Calculated properties

Crystal	Space group	Case	Method	Remark	Result
otherwise clean GaP(110)	-	reaction H2(g) + Cl* → H* + HCl(g) (exchange with a surface group; the molecule's H atom bonds to the surface group's Cl atom, and the rest of the molecule stays on the surface) at a surface Ga atom, a neighbouring P bears H, 1.25 nm² cell	HSE06-D3(BJ)//r2SCAN+rVV10	not checked against measurements	reaction energy (from the separated reactants to the separated products) 1.08 eV; reaction energy (from the separated reactants to the adsorbed products, before desorption) 0.52 eV; desorption energy of the gaseous product 0.55 eV
m-zirconium dioxide	-	C atom occupying an O lattice site paired with a C atom occupying an O lattice site, charge 0, on the O site with 4 Zr at 2.15 to 2.27 Å and the O site with 3 Zr at 2.05 to 2.16 Å, atom: Zr with 5 O at 2.03 to 2.45 Å and 2 C at 2.16 to 2.21 Å, 2.2 Å from the defect	r2SCAN ΔSCF	such values missed their lab check, which had only other elements	core-level Zr 3d binding-energy shift (relative to the perfect crystal) -1.51 eV; initial-state part of the Zr 3d shift (relative to the perfect crystal) -1.13 eV; final-state (screening) part of the Zr 3d shift (relative to the perfect crystal) -0.38 eV
cubic aluminum arsenide	#216	[100] compression with full transverse and shear relaxation	r2SCAN meta-GGA	-	volume change (at 24% compressive strain) -8.9 %; volume change (at 26% compressive strain) -9.9 %; volume change (at 28% compressive strain) -11.0 %; volume change (at 30% compressive strain) -12.1 %
amorphous Al₂O₃ surface with OH at an areal density of 7.2 nm⁻²	-	C atom (bonded to 3 H and C; one of 4 alike) of intact adsorbed Hf(OEt)4, 0.45 nm⁻² coverage	HSE06 ΔSCF on r2SCAN+rVV10 geometries	not checked against measurements; one small patch, and a learned potential made the glass; the surface is metastable, as it has a lower form; a bond of the surface opens	core-level C 1s binding-energy shift (relative to C bonded to 3 H and C in gaseous Hf(OEt)4) -0.67 eV
Be and Ti co-doped wurtzite AlN (4.17% and 4.17% of cation sites, respectively)	-	stress-free, one Al₄₄Be₂Ti₂N₄₈ SQS, most favourable unconstrained ferroelectric reversal path identified in a cell of 48 f.u.	r2SCAN+rVV10	not checked against measurements	switching barrier 83.6 meV per formula unit
amorphous SiO₂ surface at a coverage of 4.1 F atoms per nm²	-	N atom (in C8H24MoN4; bonded to 2 C and Mo; one of 3 alike) of reacted Mo(NMe2)4 (inserted into a surface Si-O bond), 0.69 nm⁻² coverage	r2SCAN ΔSCF on r2SCAN+rVV10 geometries	not checked against measurements; one small patch, and a learned potential made the glass; the surface is metastable, as it has a lower form; other products may be lower	core-level N 1s binding-energy shift (relative to N bonded to 2 C and Mo in gaseous Mo(NMe2)4) 0.06 eV; initial-state part of the N 1s shift (relative to N bonded to 2 C and Mo in gaseous Mo(NMe2)4) 0.81 eV; final-state (screening) part of the N 1s shift (relative to N bonded to 2 C and Mo in gaseous Mo(NMe2)4) -0.75 eV
interstitial Zr in amorphous Ru₄₆W₂₈N₂₆	-	initially placed in the largest voids and relaxed, averaged over sites	RPBE on r2SCAN geometries	the same calculation in r2SCAN missed its lab check; a learned potential made the glass; other atoms move most in some hops; single hops understate the barrier to diffusion	barrier of the easiest single hop 1.34 eV; solution energy at the easiest hop's saddle (against bulk Zr) -0.44 eV
HfZrO4	Pc	La on Hf's site next to Mg on Hf's site, polar orthorhombic phase, Hf and Zr in alternate (001) planes, charge 0, spin 1/2, about C1 symmetry, nucleus: Zr with 7 O at 2.04 to 2.30 Å, 2.1 Å from the atom with the most spin	HSE06 hybrid DFT	a lower, rearranged state exists; the isotropic part is numerically unsure by about 3 MHz; the isotropic part lacks core polarization	isotropic ⁹¹Zr hyperfine coupling a 9.15 MHz
vacuum-separated HfO₂ (011) slab containing 8 cation planes and constructed from the non-centrosymmetric orthorhombic structure (space group Pca2_1)	-	polar c axis, bare surfaces	r2SCAN+rVV10	not checked against measurements; it may have no barrier to the lower form; only metastable	mean bond length of O bound to 2 cations (at the polarization's negative face) 2.00 Å; mean Bader charge of O bound to 2 cations (at the polarization's negative face) -1.25 e; mean bond length of O bound to 3 cations (at the polarization's negative face) 2.10 Å; mean Bader charge of O bound to 3 cations (at the polarization's negative face) -1.30 e
bare RuO2(110)	-	ordered monolayer of the amine C12H27N (R-NH2 → RNH2*, R = dodecyl), 2.55 molecules per nm², 1 per cell	r2SCAN+rVV10 on rev-vdW-DF2 geometries	this kind of calculation missed its lab check; r2SCAN+rVV10's magnetism here may be an artefact; such changes were mostly too negative; without spin, though the layer may be magnetic	change in work function on coating -1.77 eV
cubic rhodium aluminide	#221	Sb diffusion by exchange with a vacancy, starting from Sb_Rh + V_Rh, lowest-energy pair with Sb moved to the Al site	RPBE on r2SCAN geometries	the same calculation in r2SCAN missed its lab check; may not be converged with the cell's size; an upper bound	activation energy of diffusion at a fixed vacancy concentration 2.75 eV
cubic scandia	#206	N atom occupying an O lattice site paired with a H interstitial defect, lowest-energy configuration for each charge state	r2SCAN meta-GGA	not checked against measurements	lowest principal value of the elastic dipole (positive if it expands the crystal) (charge 0) 1.6 eV; middle principal value of the elastic dipole (positive if it expands the crystal) (charge 0) 3.2 eV; highest principal value of the elastic dipole (positive if it expands the crystal) (charge 0) 6.4 eV
short-circuited TiN(111)/ZrO₂(001)/TiN(111) capacitor with a polar Pca2_1 film and Ti-terminated electrodes	-	8 cation planes thick, rock-salt TiN strained to fit the film, abrupt single-domain model, polarization counted from cubic fluorite, with 1/2 O removed and 1/2 N added for each outermost cation at its top interface	spin-polarized r2SCAN+rVV10 on geometries relaxed without spin	not checked against measurements	energy difference between the polarities (polarized up minus down) -0.20 J/m²
Zr(C₂H₅)F₃* + H* → ZrF₃* + C₂H₆* on Al-terminated D0₂₃-ZrAl₃(110)	-	-	harmonic transition-state theory on optB88-vdW//rev-vdW-DF2	the same calculation in rev-vdW-DF2 missed its lab check on barriers; the saddle is only one stage's, and another may be higher; DFT didn't follow the whole path	log10 of the forward rate constant in s⁻¹ (200 °C, per site at unit coverages) 4.5; log10 of the forward rate constant in s⁻¹ (300 °C, per site at unit coverages) 6.1; log10 of the forward rate constant in s⁻¹ (400 °C, per site at unit coverages) 7.2; log10 of the backward rate constant in s⁻¹ (300 °C, per site at unit coverages) 7.5
Hf₀.₇₅Zr₀.₂₅O₂:Gd (Pca2₁, 12.5% cation-site substitution, 3.12% of O sites vacant for charge balance)	-	zero stress, single Hf₂₁Zr₇Gd₄O₆₂ SQS, homogeneous polarization switching via Pbcm, O ions crossing the cation planes	r2SCAN+rVV10	4f levels left out	volume per cation site (at the transition state) 33.69 Å³; calculated band gap (at the transition state) 3.66 eV
solid In(C7H14NOS)3 (C7H14NOS has SMILES CC(C)N(C(=O)[S-])C(C)C)	-	2 formula units per primitive cell of the P-1 molecular crystal	rev-vdW-DF2	this method missed its lab check on differences between like compounds; melting and decomposition are ignored; this method overstates metal-organics' vapor pressures, on average over tenfold; a very soft mode may overstate the entropy and pressure; this functional's sublimation energies depend on the pseudopotentials	log10 of the vapor pressure in Pa (200 °C) 0.3